Simulation summary

the gas-phase reaction TaCl4(NH2) → TaCl4 + NH2 by CCSD(T)//PBE0-D3(BJ) (remark: not checked against measurements) → bond dissociation enthalpy at 298 K 354.7 kJ/mol
gas-phase reaction Si(vinyl)(NMe2)3 → Si(NMe2)3 + vinyl by ωB97M(2)//PBE0-D3(BJ) (remark: not checked against measurements) → bond dissociation enthalpy at 298 K 429.7 kJ/mol